Calculated properties

HSE06 run on Ga4SeS3 (space group P6_3/mmc) finished: calculated band gap = 2.77 eV
r2SCAN run on GeN (space group P3m1) finished: net magnetization = 0.00 μ_B/atom